First-principles data

We ran PBEsol on orthorhombic NbZrHf₂O₈ in Amm2 (+3% shear strain between [001] and [010]) and found that its ΔE vs. the undeformed cell is 0.834 meV atom⁻¹ and its shear component of the stress tensor is 0.820 GPa.
We ran PBE on monoclinic Ag₃KSe₂ in C2/m (+3% biaxial strain in the (010) plane, other dimensions held) and found that its ΔE vs. the undeformed cell is 7.863 meV atom⁻¹ and its mean in-plane stress (negative in compression) is 1.585 GPa.
We ran PBEsol on monoclinic Ni₃PtGeSi₃ in Pm (+1.5% uniaxial strain along [100]) (remark: doubtful) and found that its ΔE vs. the undeformed cell is 1.600 meV atom⁻¹.
When monoclinic Cu₈Cs₃Se₆ in C2/m (-0.5% biaxial strain in the (001) plane) is calculated with PBEsol, the ΔE vs. the undeformed cell is 0.429 meV atom⁻¹ and the mean in-plane stress (negative in compression) is -0.478 GPa.
We ran PBE on cubic ZnTe in F4̄3m (+1.5% biaxial strain in the (110) plane) and found that its ΔE vs. the undeformed cell is 3.339 meV atom⁻¹ and its mean in-plane stress (negative in compression) is 1.268 GPa.
When trigonal Bi₃Ga₂In in P3m1 (+2.25% biaxial strain in the (10-10) plane, other dimensions held) is calculated with PET-OMAD-S (machine-learned potential), the ΔE vs. the undeformed cell is 8.815 meV atom⁻¹ and the mean in-plane stress (negative in compression) is 1.789 GPa.
We ran SevenNet-0 (machine-learned potential) on cubic Laves phase PbAu₂ (+3.6% biaxial strain in the (110) plane) and found that its ΔE vs. the undeformed cell is 10.90 meV atom⁻¹ and its mean in-plane stress (negative in compression) is 2.172 GPa.
When monoclinic ordered Sn₀.₂Ge₀.₄Si₀.₄ in Cm (+1% biaxial strain in the (001) plane) is calculated with SevenNet-0 (machine-learned potential), the ΔE vs. the undeformed cell is 1.204 meV atom⁻¹ and the mean in-plane stress (negative in compression) is 0.794 GPa.
We ran LDA on rhombohedral GeGa₂Te₄ in R3m (+0.8% biaxial strain in the (0001) plane) and found that its ΔE vs. the undeformed cell is 1.151 meV atom⁻¹ and its mean in-plane stress (negative in compression) is 0.774 GPa.
We ran rSCAN on monoclinic ordered In₀.₂₅Ga₀.₇₅As in Cm (+1.6% biaxial strain in the (100) plane) and found that its ΔE vs. the undeformed cell is 5.806 meV atom⁻¹ and its mean in-plane stress (negative in compression) is 2.385 GPa.
When orthorhombic NaGeNO in Pca2₁ (+4.5% shear strain between [001] and [010]) is calculated with PBEsol, the ΔE vs. the undeformed cell is 3.482 meV atom⁻¹ and the shear component of the stress tensor is 1.878 GPa.
When a two-dimensional (2D) nanosheet of ReNbS₄ (+1.6% biaxial strain in its plane) is calculated with CHGNet 0.3.0+D3(BJ) (machine-learned potential), the ΔE vs. the undeformed cell is 4.619 meV atom⁻¹ and the avg. in-plane σ2D (tension > 0) is 1.516 N/m.
We ran revPBE+D3(BJ) on Ag5PS4I2 in Amm2 (+2% biaxial strain in the (001) plane) and found that its ΔE vs. the undeformed cell is 2.370 meV atom⁻¹ and its mean in-plane stress (negative in compression) is 0.797 GPa.
We ran PBEsol on rhombohedral Zn₃Cd₂S₃Se₂ in R3m (+1.5% uniaxial strain along [0001]) and found that its ΔE vs. the undeformed cell is 1.438 meV atom⁻¹ and its uniaxial stress (+ tensile, − compressive) is 1.415 GPa.
When tetragonal MgF₂ (-3% uniaxial strain along [100]) is calculated with PBEsol, the ΔE vs. the undeformed cell is 2.447 meV atom⁻¹ and the uniaxial stress (+ tensile, − compressive) is -2.101 GPa.
When rhombohedral ZnMg₆O₇ in R3̄m (+2% uniaxial strain along [11-20]) is calculated with MACE-MPA-0 (machine-learned potential), the ΔE vs. the undeformed cell is 3.038 meV atom⁻¹ and the uniaxial stress (+ tensile, − compressive) is 4.920 GPa.
We ran EAM (force field) on monoclinic Ni₂CoFe₃ in C2/m (-1% uniaxial strain along [001]) and found that its ΔE vs. the undeformed cell is 0.359 meV atom⁻¹ and its uniaxial stress (+ tensile, − compressive) is -1.086 GPa.
When tetragonal Al₂CuRh in P4/mmm (-1% biaxial strain in the (001) plane) is calculated with PET-OMAD-S (machine-learned potential), the ΔE vs. the undeformed cell is 1.012 meV atom⁻¹ and the mean in-plane stress (negative in compression) is -1.264 GPa.
We ran PET-OMAD-S (machine-learned potential) on tetragonal Sn₃Pb₃Ca₂ in P4̄m2 (+1.5% biaxial strain in the (001) plane, other dimensions held) and found that its ΔE vs. the undeformed cell is 3.675 meV atom⁻¹ and its mean in-plane stress (negative in compression) is 1.374 GPa.
When HfTaV4 in R-3m (-3% biaxial strain in the (11-20) plane) is calculated with PBE, the ΔE vs. the undeformed cell is 10.21 meV atom⁻¹ and the mean in-plane stress (negative in compression) is -4.559 GPa.
We ran PET-MAD-S 1.6 (machine-learned potential) on trigonal Al₂GaInSb₄ in P3m1 (-2% biaxial strain in the (0001) plane) and found that its ΔE vs. the undeformed cell is 8.496 meV atom⁻¹ and its mean in-plane stress (negative in compression) is -2.260 GPa.
When In2TeS in Fmmm (-1% biaxial strain in the (100) plane) is calculated with PBE, the ΔE vs. the undeformed cell is 0.809 meV atom⁻¹ and the mean in-plane stress (negative in compression) is -0.403 GPa.
We ran Stillinger-Weber (force field) on rhombohedral Cd₅SSe₂Te₂ in R3m (-1.5% biaxial strain in the (0001) plane) and found that its ΔE vs. the undeformed cell is 3.939 meV atom⁻¹ and its mean in-plane stress (negative in compression) is -1.438 GPa.
We ran PBEsol on tetragonal Al₃PAs₂ in I4̄m2 (+2.25% uniaxial strain along [100], other dimensions held) and found that its ΔE vs. the undeformed cell is 4.673 meV atom⁻¹ and its uniaxial stress (+ tensile, − compressive) is 3.007 GPa.